DFT results

With r2SCAN, we obtain for HfZrTi₂O₈ (Amm2) a formation energy of -3.49 eV per atom. Calculations on SnGe₂Se₂Te (P3̄m1) with RPBE (remark: doubtful: it includes the strain energy of another functional's geometry) yield a formation energy of -0.15 eV per atom. With PBE, we obtain for InAl5N5P (P3m1) a formation energy of -0.95 eV per atom. With r2SCAN, we obtain for Nb₂AlC MAX phase a formation energy of -0.63 eV per atom.